[PBEsol ΔSCF on r2SCAN+rVV10 geometries] amorphous Al2O3 with 7.2 OH per nm², surface Al atom (bonded to 5 O, and to N of the adsorbate; 1.8 Å below the adsorbate-free surface's top heavy atom) beside intact adsorbed HNEt2, coverage 0.90 per nm² (remark: one small patch, and a learned potential made the glass; the surface is metastable, as it has a lower form): ΔBE(Al 2p3/2) vs. the substrate peak = 0.55 eV
[CCSD(T)//ωB97X-D3(BJ)] gas-phase dissociative electron attachment e⁻ + CrMe → Cr + CH3⁻ (remark: not checked against measurements): thermodynamic threshold (T = 0 K) = 1.93 eV